{"compound": "C3H3IN2O3", "space_group": "P21/m", "method": "DFT-LDA", "volume [Å³ per atom]": 11.6}
{"compound": "InAl6Sb7", "space_group": "R3", "system": "on the lattice of InGa6Sb7", "method": "HSEsol", "mean electron mass [electron masses]": 0.29}